Formula  Symmetry  Method  CBM effective mass [mₑ]
RbCaIrH6  F-43m  PBEsol  0.66
LiTaRuGe  F-43m  rMS-RPBEl  0.37